Computed values

Within DFT (PBEsol), B1 BaS (+1% uniaxial deformation along [110]) is found to have a lowest ω_opt(Γ) (< 0 if imaginary) of 143.3 cm-1.

Within MACE-MPA-0 (machine-learned potential), NaMoS3 (Pm-3m) is found to have a lowest ω_opt(Γ) (< 0 if imaginary) of -165.1 cm-1.

W3Mo5N8 (tungsten molybdenum nitride) (C2/m) was studied in PET-OMat-S (machine-learned potential), where its lowest ω_opt(Γ) (< 0 if imaginary) equals 88.41 cm-1.

Within SevenNet-l3i5 (machine-learned potential), intermetallic CoNiCu (Imm2) is found to have a lowest ω_opt(Γ) (< 0 if imaginary) of 162.7 cm-1.

PbS (P63mc) was studied in DFT-LDA, where its lowest ω_opt(Γ) (< 0 if imaginary) equals 36.13 cm-1.

Within DFT (PBEsol), Pb2ZrTiSe6 (Cm) is found to have a lowest ω_opt(Γ) (< 0 if imaginary) of -39.11 cm-1.

Within PET-OMAD-S (machine-learned potential), Hf2Ti5N7 (hafnium titanium nitride) (Immm) is found to have a lowest ω_opt(Γ) (< 0 if imaginary) of 103.6 cm-1.

intermetallic Pt3Cu (Pmmm) (10 GPa) was studied in DFT (PBE), where its lowest ω_opt(Γ) (< 0 if imaginary) equals 72.22 cm-1.